formula	case	theory	remark	NQCC C_Q for ¹⁷O [MHz]	EFG tensor asymmetry
amorphous InGaZnO₄ with a low mass density of 4.75 g cm⁻³	O atom (neighbours Zn at 1.86 Å (which has 3 O), Zn at 1.90 Å (4 O), In at 2.16 Å (6 O); 2.95 Å from the defect) at an O vacancy holding one H (charge -1; as H on metal; the missing O was bonded to 1 In and 2 Ga; nearest metals Ga at 1.6 Å, Ga at 1.8 Å, In at 2.3 Å, Zn at 3.2 Å and Zn at 3.2 Å)	HSE06 on r2SCAN geometries	such values missed their lab check; a learned potential made the glass; metals trap two of the electrons, and in HSE06 such forms are almost never as stable as charge +1	-2.21	0.71